Calculated properties

With transition-state theory on r2SCAN+rVV10, we obtain for Na/Si(100)-p(2×2) (single adatom, clean surface with buckled dimers) (remark: this method missed its lab check on barriers; probably depends on the cell's size; the prefactor is assumed, and may be tenfold off) a surface-diffusion hop rate per path, lowest-barrier direction, 25 °C of 4.2e+09 s⁻¹, a surface-diffusion hop rate per path, lowest-barrier direction, 100 °C of 1.3e+10 s⁻¹ and a surface-diffusion hop rate per path, lowest-barrier direction, 250 °C of 4.8e+10 s⁻¹.
Calculations on a single S atom adsorbed on Ru(10-10) with transition-state theory on RPBE with PBEsol's prefactor (remark: the same calculation in r2SCAN+rVV10 missed its lab check on barriers; the slab's magnetism may be an artefact) yield a surface-diffusion hop rate per path, lowest-barrier direction, 25 °C of 8800 s⁻¹, a surface-diffusion hop rate per path, lowest-barrier direction, 100 °C of 500000 s⁻¹, a surface-diffusion hop rate per path, lowest-barrier direction, 250 °C of 4.9e+07 s⁻¹ and a surface-diffusion hop rate per path, lowest-barrier direction, 400 °C of 6.2e+08 s⁻¹.
With transition-state theory on PBEsol with r2SCAN+rVV10's prefactor, we obtain for a single Zr atom adsorbed on Al(111) (remark: the same calculation in r2SCAN+rVV10 missed its lab check on barriers) a surface-diffusion hop rate per path, lowest-barrier direction, 25 °C of 6.8e+09 s⁻¹, a surface-diffusion hop rate per path, lowest-barrier direction, 100 °C of 2e+10 s⁻¹ and a surface-diffusion hop rate per path, lowest-barrier direction, 250 °C of 7e+10 s⁻¹.
With transition-state theory on r2SCAN+rVV10 with PBEsol's prefactor, we obtain for one Al atom adsorbed on the Rh(111) slab with an applied equibiaxial tensile strain of 3% (remark: not checked against measurements; the slab's magnetism may be an artefact) a surface-diffusion hop rate per path, lowest-barrier direction, 25 °C of 2.6e+08 s⁻¹, a surface-diffusion hop rate per path, lowest-barrier direction, 100 °C of 1.9e+09 s⁻¹, a surface-diffusion hop rate per path, lowest-barrier direction, 250 °C of 1.7e+10 s⁻¹ and a surface-diffusion hop rate per path, lowest-barrier direction, 400 °C of 6e+10 s⁻¹.
With transition-state theory on r2SCAN+rVV10, we obtain for a single Re adatom on Cu(100) (remark: this method missed its lab check on barriers; functionals disagree on its spin) a surface-diffusion hop rate per path, lowest-barrier direction, 25 °C of 3.6 s⁻¹, a surface-diffusion hop rate per path, lowest-barrier direction, 100 °C of 850 s⁻¹, a surface-diffusion hop rate per path, lowest-barrier direction, 250 °C of 430000 s⁻¹ and a surface-diffusion hop rate per path, lowest-barrier direction, 400 °C of 1.4e+07 s⁻¹.
With transition-state theory on rev-vdW-DF2 with r2SCAN+rVV10's prefactor, we obtain for a single Ga atom adsorbed on monolayer 1T-ZrS2 (remark: the same calculation in r2SCAN+rVV10 missed its lab check on barriers) a surface-diffusion hop rate per path, lowest-barrier direction, 25 °C of 1.2e+10 s⁻¹ and a surface-diffusion hop rate per path, lowest-barrier direction, 100 °C of 3.2e+10 s⁻¹.